DFT results

RPBE//rev-vdW-DF2 run on Ru(0001) with adsorbed CH₃C(C)CHC(C)CH (remark: the same calculation in rev-vdW-DF2 missed its lab check) finished: ΔE_form (ref. CH₄(g) and H₂(g)) = 8.72 eV
r2SCAN+rVV10//rev-vdW-DF2 run on CH₃CH₂O adsorbed on Br-precovered Mo(110) with 5.3 Br atoms per nm², 1.12 nm² cell (remark: the same calculation in rev-vdW-DF2 missed its lab check on clean surfaces; the layer rearranges into a higher form than its reference, and a lower one may exist) finished: E_form (ref. CH₄(g), H₂O(g), H₂(g)) = 0.26 eV, weakening of adsorption relative to the clean surface (positive if weaker) = 0.40 eV